First-principles data

Crystal; Space group; Case; Method; Remark; Result
HfO2; -; knocked-on oxygen atom, 192-atom baddeleyite supercell (monoclinic, a < b < c, β = 99°) at 0 K, recoiling atom bonded to 3 Hf, launched along [0.56 1 0.7] 55° away from a bonded-neighbour direction, passing the O atom 2.7 Å ahead at 0.8 Å, one trajectory, recoil energy 35.7 eV; r2SCAN molecular dynamics; -; "E_kin of the PKA at 2.71 fs 33.73 eV; E_kin of the PKA at 3.8 fs 32.05 eV; E_kin of the PKA at 5.48 fs 28.96 eV; E_kin of the PKA at 8.44 fs 24.10 eV; E_kin of the PKA at 12.36 fs 19.64 eV; E_kin of the PKA at 18.39 fs 12.08 eV"
InP; F-43m; recoiling P atom, bonded to 4 In, 144-atom cell at 0 K, kicked about 3° off [-1-1-1], 3° from pointing at a bonded neighbour, on a line that passes 0.1 Å from the In atom 2.5 Å ahead, one trajectory after a recoil of 17.2 eV; r2SCAN molecular dynamics; may be off, as a trajectory didn't conserve energy well; "E_kin of the PKA at 4.39 fs 15.58 eV; E_kin of the PKA at 5.53 fs 14.36 eV; E_kin of the PKA at 7.99 fs 10.09 eV; E_kin of the PKA at 12.92 fs 0.45 eV; E_kin of the PKA at 18.62 fs 4.21 eV; E_kin of the PKA at 26.02 fs 7.63 eV"
AlSb; F-43m; recoiling Sb atom, bonded to 4 Al, 144-atom cell at 0 K, kicked along [-0.08 -1 -0.75], 33° from pointing at a bonded neighbour, on a line that passes 0.7 Å from the Sb atom 4.3 Å ahead, one trajectory after a recoil of 24.8 eV; r2SCAN molecular dynamics; -; "E_kin of the PKA at 863.75 fs 0.24 eV; E_kin of the PKA at 1291.5 fs 0.33 eV; E_kin of the PKA at 1936.32 fs 0.25 eV"
WS2; -; knocked-on tungsten atom, 2H, PKA with 6 S neighbours, 150 atoms, T = 0 K, r2SCAN+rVV10 lattice, direction [-1 0.5 0.5 0.29], 24° from the closest bond vector, passing 1.0 Å from the S atom 2.2 Å ahead, one run with E_PKA = 20.6 eV; r2SCAN molecular dynamics; -; "E_kin of the PKA at 92.96 fs 2.50 eV; E_kin of the PKA at 141.52 fs 0.82 eV; E_kin of the PKA at 210.48 fs 0.55 eV; E_kin of the PKA at 313.69 fs 0.08 eV; E_kin of the PKA at 472.55 fs 0.04 eV; E_kin of the PKA at 706.11 fs 0.18 eV"
cubic GaP; F-43m; knocked-on gallium atom, E_recoil = 11.9 eV, single run, T = 0 K, N = 144 atoms, CN = 4 (P), PKA direction [0.34 0.92 -1], 49° off the PKA→P bond vector, impact parameter b = 1.0 Å to Ga 3.7 Å ahead; r2SCAN molecular dynamics; -; "E_kin of the PKA at 59.97 fs 2.57 eV; E_kin of the PKA at 89.34 fs 0.97 eV; E_kin of the PKA at 131.08 fs 0.19 eV; E_kin of the PKA at 193.69 fs 0.03 eV; E_kin of the PKA at 292.82 fs 0.01 eV; E_kin of the PKA at 433.7 fs 0.15 eV"
Sb2Te3; -; knocked-on tellurium atom, tetradymite structure, PKA bonded to 6 Sb, 140-atom supercell at 0 K, r2SCAN+rVV10 lattice constants, recoil direction [0.09 0.91 -1 -0.23], 41° off the nearest bond direction, impact parameter 0.9 Å to the Te atom 4.3 Å ahead, single trajectory at a PKA energy of 17.2 eV; r2SCAN molecular dynamics; -; "E_kin of the PKA at 885.48 fs 0.13 eV; E_kin of the PKA at 1320.48 fs 0.14 eV"